First-principles data

Compound	Symmetry	Method	Result
YScPt₆	P4/mmm	r²SCAN	Y 4d PDOS at EF (states/eV/Y atom) 0.25; Sc 3d PDOS at EF (states/eV/Sc atom) 0.26; Pt 5d PDOS at EF (states/eV/Pt atom) 0.76
C₁₇H₁₅BrO₂	P2₁	r2SCAN+SOC	energy separation of the spin-split valence bands 0.00 meV; spin splitting of the conduction band 0.00 meV
C₁₀H₁₄O₃Se	P1̄	r2SCAN+rVV10	density-of-states mass of conduction electrons 12 m0; NC (300 K) 1e+21 per cm³; energy separation to the next conduction band 0.03 eV; effective hole mass 8.2 m0; mh* (DOS) 9.6 m0; effective DOS Nv (T = 300 K) 7.4e+20 per cm³
MgMnZrS4	Imma	r2SCAN shifted to the HSE06 gap	na(589 nm) 2.82; RI at 589 nm (along b) 2.96; refractive index along the c axis at 589 nm 3.28